First-principles data

Within r²SCAN, NbPd₄Pt₂ (space group P1) is found to have a states at the Fermi level per eV per atom of its element (Nb 4d) of 0.82, a states at the Fermi level per eV per atom of its element (Pd 4d) of 0.39 and a states at the Fermi level per eV per atom of its element (Pt 5d) of 0.56.

Sc6TcTl2 (space group P-62m) was studied in r²SCAN, where its electrons per atom (filled shells, Sc 3d) equals 1.8, its band centre from the Fermi level (filled shells, Sc 3d) equals -1.42 eV, its electrons per atom (filled shells, Tc 4d) equals 6.5, its band centre from the Fermi level (filled shells, Tc 4d) equals -1.97 eV, its electrons per atom (filled shells, Tl 6s) equals 1.4 and its band centre from the Fermi level (filled shells, Tl 6s) equals -7.13 eV.